First-principles data

| formula | system | functional | remark | result |
|---|---|---|---|---|
| elementary step HfCl₄(ads) + SiI₃(ads) → HfCl₃(ads) + SiClI₃(ads) on Si-terminated HfSi(210) (b < c < a axis setting) | - | harmonic transition-state theory on RPBE//rev-vdW-DF2 | an adsorbate has partly split; a pose with a barely broken bond is lower; close to its periodic image, so may depend on the cell's size; the barrier may be too low, as DFT didn't follow the whole path; a much lower path may exist | log10 of the backward rate constant in s⁻¹ (300 °C, per site at unit coverages) 2.3 |
| NiCl₂ + Si → NiCl + SiCl reaction with all species adsorbed on Ni(111) | - | harmonic transition-state theory on r2SCAN+rVV10//rev-vdW-DF2 | the same calculation in rev-vdW-DF2 missed its lab check on barriers; the saddle is only one stage's, and another may be higher; DFT didn't follow the whole path | log10 of the backward rate constant in s⁻¹ (300 °C, per site at unit coverages) 12.5 |
| reaction Al(CH3)2(Cp)* → Al(CH3)(Cp)* + CH3* on Al-terminated Ni2Al3(10-11) | - | harmonic transition-state theory on RPBE//rev-vdW-DF2 | - | log10 of the backward rate constant in s⁻¹ (300 °C, per site at unit coverages) 8.7; log10 of the reaction probability per collision from the gas (300 °C) -4.0 |
| SiI₃* → SiI₂* + I* on Co/Si-terminated CoSi₂(110) | - | harmonic transition-state theory on optB88-vdW//rev-vdW-DF2 | the same calculation in rev-vdW-DF2 missed its lab check on barriers; an adsorbate has partly split; no saddle, as the path falls straight to the products | log10 of the backward rate constant in s⁻¹ (300 °C, per site at unit coverages) 8.5 |
| adsorbed HCOOH → adsorbed HCOO + adsorbed H on Ru(0001) bearing 3.1 Me-amd ligands per nm² | 1.59 nm² cell, Me-amd: N,N'-dimethylacetamidinate | harmonic transition-state theory on RPBE//rev-vdW-DF2 | - | log10 of the backward rate constant in s⁻¹ (300 °C, per site at unit coverages) 7.1 |
| NH₃ + F → NH₂ + HF reaction with all species adsorbed on Pt(111) | - | harmonic transition-state theory on RPBE//rev-vdW-DF2 | - | log10 of the backward rate constant in s⁻¹ (300 °C, per site at unit coverages) 8.1 |
| reaction Hf(NH2)(Cp)* + H* → Hf(NH2)* + CpH* on Hf/N-terminated HfN(100) | - | harmonic transition-state theory on rev-vdW-DF2 | this method missed its lab check on barriers; close to its periodic image, so may depend on the cell's size; only an estimate, as no saddle converged | log10 of the backward rate constant in s⁻¹ (300 °C, per site at unit coverages) 11.7 |
| WF₆_ads + SiH₃_ads → WF₅_ads + SiH₃F_ads over W(110) | - | harmonic transition-state theory on optB88-vdW//rev-vdW-DF2 | the same calculation in rev-vdW-DF2 missed its lab check on barriers; DFT didn't follow the whole path | log10 of the backward rate constant in s⁻¹ (300 °C, per site at unit coverages) -4.5 |
| surface step SiI₃OC(CH₃)(CHC(CH₃)(O))* → acac* + SiI₃* on the Ni/Si-terminated NiSi(010) surface (axes b < a < c) | acac: acetylacetonate | harmonic transition-state theory on r2SCAN+rVV10//rev-vdW-DF2 | the same calculation in rev-vdW-DF2 missed its lab check on barriers; an adsorbate has partly split; it probably has a faster way to split; only an estimate, as no saddle converged | log10 of the backward rate constant in s⁻¹ (300 °C, per site at unit coverages) -5.8 |
| reaction SiH₂I₂* → SiH₂I* + I* on Si-terminated Mo₃Si(110) precovered with 3.0 CO per nm² | lateral cell area: 1.35 nm² | harmonic transition-state theory on optB88-vdW//rev-vdW-DF2 | the same calculation in rev-vdW-DF2 missed its lab check on clean surfaces' barriers; an adsorbed state may be short-lived | log10 of the backward rate constant in s⁻¹ (300 °C, per site at unit coverages) 6.6 |
| SiH₃CH₃* dissociation to CH₃* + SiH₃* on Si-precovered CoSi(100) (Co/Si termination, 13.7 Si adatoms nm⁻²) | lateral cell area: 1.17 nm² | harmonic transition-state theory on RPBE//rev-vdW-DF2 | - | log10 of the backward rate constant in s⁻¹ (300 °C, per site at unit coverages) -16.8; log10 of the reaction probability per collision from the gas (300 °C) -22.7 |
| dissociation of adsorbed SiH₃I into adsorbed SiH₂I and adsorbed H on the Si-terminated (021) surface of ZrSi₂ (c < a < b setting) | - | harmonic transition-state theory on RPBE//rev-vdW-DF2 | a pose with a barely broken bond is lower | log10 of the backward rate constant in s⁻¹ (300 °C, per site at unit coverages) 0.6 |
| the reaction Si2H6* → 2 SiH3* on Ni-terminated δ-Ni2Si(100) (axes b < a < c) precovered with 2.9 CH2CHCH2 per nm² | 1.05 nm² cell | harmonic transition-state theory on RPBE//rev-vdW-DF2 | the layer rearranges into a higher form than its reference, and a lower one may exist; only an estimate, as no saddle converged | log10 of the backward rate constant in s⁻¹ (300 °C, per site at unit coverages) 4.0; log10 of the reaction probability per collision from the gas (300 °C, if the layer doesn't block it) -6.9 |
| reaction Rh(EtCp)(cod)* + O* → Rh(cyclo[C(CHCH3)CHCHCHCH])(cod)* + OH* on Rh(211) | cod: 1,5-cyclooctadiene | harmonic transition-state theory on RPBE//rev-vdW-DF2 | a bond is so stretched that an adsorbate may be little more than its pieces; an adsorbate's ring lies on the surface, and has nearly left its metal; the barrier may be far too high, as the path may not begin at the reactant's lowest pose | log10 of the backward rate constant in s⁻¹ (300 °C, per site at unit coverages) -14.1 |
| HCl* to Cl* + H* step over Si-terminated NbSi₂(101̄2) pre-covered by O at 13.7 per nm² | lateral cell area: 1.53 nm² | harmonic transition-state theory on optB88-vdW//rev-vdW-DF2 | the same calculation in rev-vdW-DF2 missed its lab check on clean surfaces' barriers; the surface itself rearranges; the layer rearranges into a lower form than its reference; the layer has a lower arrangement that the search missed; counts from the reactant's rearranged layer; the top may be too high, as its layer is in a higher form than the reactant's; may include a further rebuilding of the surface; a lower path, on which other bonds change too, may exist; no saddle, as the path falls straight to the products | log10 of the backward rate constant in s⁻¹ (300 °C, per site at unit coverages) -6.2 |
| decomposition of adsorbed Mo(HBr)(NH)Br to adsorbed Mo(NH)Br and HBr over the Mo/N-terminated (001) surface of β-Mo₂N | - | harmonic transition-state theory on optB88-vdW//rev-vdW-DF2 | the same calculation in rev-vdW-DF2 missed its lab check on barriers | log10 of the backward rate constant in s⁻¹ (300 °C, per site at unit coverages) 5.4 |